orthorhombic Fe<sub>2</sub>NiB [Pnma] was studied in LDA, where its net magnetization equals 0.93 μB/atom.
Within HSE, the (1 0 0) surface of tetragonal Cs<sub>4</sub>RuO<sub>4</sub> [I4/m] (film 17.0 angstroms in thickness) (remark: not the ground state) is found to have a net magnetization of 0.22 μB/atom.
A slab cut parallel to the (110) plane of GdCu (ca. 12 Å thick, outermost copper exchanged for silver) was studied in r²SCAN, where its net magnetization equals 3.83 μB/atom.
Within HSE, Fe4Co3PtNi2 [P4mm] is found to have a net magnetization of 1.99 μB/atom.
Within MGGAC, the (110) surface of USb [Pm-3m] (13.0 Å film) is found to have a net magnetization of 1.49 μB/atom.
The (10-11) surface of rhombohedral Co<sub>7</sub>Pt<sub>6</sub> [R-3m] (film 12.1 angstroms in thickness) was studied in GGA-PBEsol, where its net magnetization equals 1.18 μB/atom.
Within WC, MgYCo4 [F-43m] is found to have a net magnetization of 0.78 μB/atom.
The (0 1 0) surface of orthorhombic MnRh<sub>6</sub>Al<sub>5</sub> [Cmmm] (film 6.3 angstroms in thickness) was studied in HSE12s, where its net magnetization equals 0.46 μB/atom.